Compound & Case & Functional & Remark & Result \\
\hline
a-Si$_{3}$N$_{4}$ surface bearing 4.3 NH$_{2}$ groups and 4.3 NH groups per nm² & reaction [C2H3O2]* + HfCpCl3 → Cl* + [C2H3O2]Hf(C5H5)Cl2 (HfCpCl3 = trichloro(cyclopentadienyl)hafnium) at a full inhibitor layer of acetic acid (bound by AcOH + NH2* → C2H3O2* + NH3; 4.3 per nm²), less one molecule per cell,, A = 1.16 nm² per cell & HSE06-D3(BJ)//r2SCAN+rVV10 & not checked against measurements; its edge-sharing tetrahedra may be unusually reactive; one patch of a glass that a learned potential made; the slab has a lower form & transition-state energy relative to the separated reactants 0.59 eV; activation energy from the adsorbed state 2.12 eV; ΔE$_{r}$ for forming the adsorbed products from the non-interacting reactants -0.87 eV; ΔE$_{r}$ for non-interacting reactants going to non-interacting products 0.11 eV \\
amorphous SiO$_{2}$ film surface with an areal OH density of 4.1/nm² & reaction O-H* + Ta(NMe2)5 → O-Ta(NMe2)4* + HNMe2 (Ta(NMe2)5 = pentakis(dimethylamido)tantalum) at a full inhibitor layer of acetic acid (bound by AcOH + OH* → C2H3O2* + H2O; 3.4 per nm²), less one molecule per cell,, A = 1.45 nm² per cell & ωB97M-V//r2SCAN+rVV10 & not checked against measurements; from a constrained structure, not a true saddle; one patch of a glass that a learned potential made; the slab has a lower form & transition-state energy relative to the separated reactants -0.63 eV; activation energy from the adsorbed state 0.28 eV; transition-state destabilization by the inhibitor (positive if raised), inhibited minus uninhibited surface at their respective best sites 0.52 eV \\
clean Ru(0001) & reaction HfCp(NMe2)3 → Hf(C5H5)(NMe2)2* + NMe2* (HfCp(NMe2)3 = (cyclopentadienyl)tris(dimethylamido)hafnium) at a full inhibitor layer of methanesulfonic acid (bound by MeSO3H → CH3SO3* + ½ H2; 5.7 per nm²), less one molecule per cell,, A = 1.57 nm² per cell & r2SCAN+rVV10 & not checked against measurements; a structure isn't fully relaxed; from a constrained structure, not a true saddle; the inhibitors move aside, over an unknown barrier & transition-state energy relative to the separated reactants 3.57 eV; activation energy from the adsorbed state 4.29 eV; transition-state destabilization by the inhibitor (positive if raised), inhibited minus uninhibited surface at their respective best sites 6.05 eV \\
amorphous HfO2 with 6.7 F per nm² & reaction BuSH → SBu* + H* (by S-H scission; BuSH = butanethiol), 1.19 nm² cell & r2SCAN+rVV10 & this method missed its lab check on barriers; one patch of a glass that a learned potential made; the slab has a lower form & transition-state energy relative to the separated reactants -0.56 eV \\
bare TiN(100) & reaction RuCp2 → C10H9Ru* + H* (by C-H scission, with the H going to the surface's N; RuCp2 = bis(cyclopentadienyl)ruthenium) at a full inhibitor layer of acetylacetone (enol) (bound by Hacac → C5H7O2* + ½ H2; 3.4 per nm²), 1.78 nm² cell & rev-vdW-DF2//r2SCAN+rVV10 & not checked against measurements; from a constrained structure, not a true saddle & transition-state energy relative to the separated reactants 5.21 eV; activation energy from the adsorbed state 5.72 eV; transition-state destabilization by the inhibitor (positive if raised), inhibited minus uninhibited surface at their respective best sites 4.79 eV \\
clean W(110) & reaction Hf(NEtMe)4 → Hf(NEtMe)3* + NEtMe* (Hf(NEtMe)4 = tetrakis(ethylmethylamido)hafnium) at a full inhibitor layer of butanethiol (bound by BuSH → C4H9* + S* + ½ H2; 2.7 per nm²), A = 1.48 nm² per cell & rev-vdW-DF2//r2SCAN+rVV10 & not checked against measurements; the inhibitors move aside, over an unknown barrier & transition-state energy relative to the separated reactants 1.38 eV; transition-state destabilization by the inhibitor (positive if raised), inhibited minus uninhibited surface at their respective best sites 4.09 eV; ΔE$_{r}$ for forming the adsorbed products from the non-interacting reactants 0.96 eV \\
amorphous Al2O3 with 7.2 OH per nm² & reaction O-H* + Ru(EtCp)2 → O-Ru(EtCp)* + EtCpH (Ru(EtCp)2 = bis(ethylcyclopentadienyl)ruthenium) at a full inhibitor layer of bis(dimethylamino)dimethylsilane (bound by SiMe2(NMe2)2 + H* → SiC4H12N* + C2H7N; 1.8 per nm²), less one molecule per cell,, 1.11 nm² cell & rev-vdW-DF2//r2SCAN+rVV10 & not checked against measurements; an unconfirmed saddle; one patch of a glass that a learned potential made; the slab has a lower form & transition-state energy relative to the separated reactants 0.86 eV; activation energy from the adsorbed state 1.92 eV; transition-state destabilization by the inhibitor (positive if raised), inhibited minus uninhibited surface at their respective best sites -0.07 eV \\
clean Mo(110) & reaction MoO2(acac)2 → C10H13MoO6* + H* (by C-H scission; MoO2(acac)2 = bis(acetylacetonato)dioxomolybdenum), A = 1.54 nm² per cell & rev-vdW-DF2//r2SCAN+rVV10 & r2SCAN+rVV10 missed its lab check on barriers; other bonds change too & transition-state energy relative to the separated reactants -5.83 eV; largest on-path barrier, referenced to a local minimum along the path 0.19 eV \\
clean Cu(111) & reaction [Cl]* + Hf(NMe2)4 → NMe2* + [Cl]Hf(NMe2)3 (Hf(NMe2)4 = tetrakis(dimethylamido)hafnium) at a full inhibitor layer of trichloro(propyl)silane (bound by Si(nPr)Cl3 → SiC3H7Cl2* + Cl*; 2.0 per nm²), A = 1.48 nm² per cell & r2SCAN+rVV10 & not checked against measurements; from a constrained structure, not a true saddle & transition-state energy relative to the separated reactants 0.24 eV; activation energy from the adsorbed state 0.98 eV \\
a-SiCN:H (39 at.% H, Si$_{36}$N$_{22}$C$_{28}$H$_{54}$) & reaction Si-C + H2S → Si-SH + H-C of one molecule with one Si-C bond, single typical site: bond length 1.9 Å, Si under attack with 1 N and 3 C neighbors, departing C with 1 H and 3 Si neighbors and angles to the bond of 104°, 110° and 121° & r2SCAN on r2SCAN+rVV10 geometries & barely checked against measurements; the glass is a bond-switching model; probably about 0.2 eV too low, to judge by coupled cluster on molecules & E$_{TS}$ (vs. free gas + empty glass) 3.24 eV; activation energy relative to the molecule's lowest-energy state next to the bond 1.97 eV \\